Simulation summary

[r2SCAN+U] K₅Ce₂(SO₄)₆·H₂O in Cc: magnetic moment = 0.0 Bohr magnetons per atom
[HSE06] C₅H₈N₆OS₂ in P1̄: theoretical minimum direct band gap = 3.11 eV, theoretical E_g^SOC = 3.07 eV